Within DD-PBE0 on HSE06 geometries, Zn on Al's site in wurtzite AlN in P63mc (charge 0, spin 1/2, about C3v symmetry, nucleus: Al with 4 N at 1.87 to 1.90 Å, 1.9 Å from the atom with the most spin, mean of 3 alike) (remark: the isotropic part lacks core polarization) is found to have a ²⁷Al isotropic hyperfine coupling constant of -23.6 MHz and a b(²⁷Al) = (A_∥ − A_iso)/2 of 1.01 MHz.
Within hybrid DFT (HSE06), the Zr-Mg pair (Zr_Al–Mg_Al) in alpha-Al2O3 (charge +1, spin 1/2, about C1 symmetry, nucleus: Al with 6 O at 1.81 to 2.01 Å, 1.84 Å from the atom with the most spin) (remark: the isotropic part lacks core polarization) is found to have a ²⁷Al isotropic hyperfine coupling constant of -28.2 MHz and a b(²⁷Al) = (A_∥ − A_iso)/2 of 0.92 MHz.